m-zirconium oxide, bismuth on the zirconium site
functional: HSE
remark: further charges may be stable
transition level above valence band (+1/-1): 1.90 eV
transition level below conduction band (+1/-1): 3.36 eV

rhombohedral YOF [R-3m], C on O's site
functional: r²SCAN with HSE06 band edges
remark: further charges may be stable
transition level above valence band (+4/+2): 2.66 eV
transition level below conduction band (+4/+2): 3.99 eV
transition level above valence band (+2/+1): 3.26 eV
transition level below conduction band (+2/+1): 3.38 eV
transition level above valence band (+1/0): 3.43 eV
transition level below conduction band (+1/0): 3.22 eV